Calculations on Ti2Nb2CN3 (P4mm, tetragonal) with PBEsol yield a formation energy of -1.39 eV per atom. Calculations on ordered GeS0.5Se0.25Te0.25 (R3m, rhombohedral) with HSE06 (remark: doubtful: the gap is so narrow that the bands may be inverted) yield an electron effective mass of 0.09 electron masses.